Computed values

clean TiN(100), etch step *NH2 + *NH → *N + NH3(g) (NH3 forming from NH2 and a neighbouring NH; once the site has reacted with 3 HCl), lateral cell area of 1.16 nm²
functional: RPBE//r2SCAN+rVV10
remark: not checked against measurements; a higher saddle may lie on the way; its electronic state is in doubt; the initial surface may have a lower form; the reference surface relaxed to a lower form; the saddle covers only a later part of the step
ΔE‡: 0.45 eV

amorphous In-Ga-Zn-O (In:Ga:Zn = 10:1:1), O atom (bonded to 2 In, 1 Ga and 1 Zn at 1.91 to 2.16 Å), non-defective cell, melt-quench realization 5
functional: r²SCAN
remark: such values missed their lab check; a learned potential made the glass
¹⁷O C_Q: 3.62 MHz
asymmetry η_Q of the quadrupole coupling tensor: 0.42

amorphous In-Ga-Zn-O (In:Ga:Zn = 3:1:1), O atom (bonded to 3 In and 1 Ga; to 3 In without the defect; 2.66 Å from the defect) at an O vacancy holding two H (charge +2; as one H on metal and a hydroxyl; the missing O was bonded to 2 In and 1 Ga; nearest metals Ga at 1.7 Å, In at 2.3 Å, In at 2.9 Å, In at 3.3 Å and Zn at 3.4 Å)
functional: LAK on r2SCAN geometries
remark: such values missed their lab check; a learned potential made the glass; includes a lasting rearrangement of the glass
¹⁷O C_Q: 1.80 MHz

N on O's site near the interface of SiO2 on Si(001), site in the amorphous SiO2 film, 5.5 Å off interface 2, CN = 2 (Si)
functional: TASK
remark: one site in one model; one charge is only metastable; the same calculation in HSE06 missed its lab check
0/-1 trap level above the silicon valence band edge: -0.41 eV